We ran HSE06+D3 on Se2S (P21) (-2.4% biaxial strain in the (001) plane) and found that its computed band gap is 2.49 eV.
We ran PET-MAD-S 1.6 (machine-learned potential) on Ag6AsPS6 (R3, no. 146) (under an applied pressure of 0.5 GPa) and found that its volume is 21.2 Å³/atom.
When AlCuCo (Imma, no. 74) is calculated with GGA-PBEsol, the density of states within about 0.2 eV of the Fermi level is 1.087 states/eV per atom and the spin polarisation near the Fermi level is -60.23 %.
We ran GGA-PBEsol on MoZnO3 (R3c, no. 161) (remark: without LO-TO splitting) and found that its highest zone-center phonon frequency is 642 cm-1.